With LAK ΔSCF on r2SCAN geometries, we obtain for an In atom (with a share of the trapped electrons; neighbours O at 2.13, 2.20, 2.25 and 2.26 Å; nearest metal Zn at 2.61 Å; 2.6 Å from the defect) at interstitial H (charge -1; as a hydroxyl; nearest metals Zn at 2.3 Å, Ga at 2.3 Å, In at 2.6 Å, In at 2.8 Å and In at 2.8 Å) in amorphous InGaZnO4 of low density (4.75 g/cm³) (remark: not checked against measurements; a learned potential made the glass; it may ionize in a larger cell; metals trap two of the electrons, and in HSE06 such forms are almost never as stable as charge +1; includes a lasting rearrangement of the glass; without the cell's charged background, about 0.2 eV higher per unit of positive charge) a core-level In 3d binding-energy shift (relative to its element's mean in the defect-free film) of -0.77 eV.